Calculated properties

[r²SCAN] Sr3Cu2Mo4O16 (P-1), (001) surface: H2S adsorption energy ΔE_ads in the molecular state from r2SCAN = -0.72 eV
[r²SCAN] Mg5RhPd5Pb (I-4m2), (116) facet: H2S adsorption energy ΔE_ads in the molecular state from r2SCAN = -0.88 eV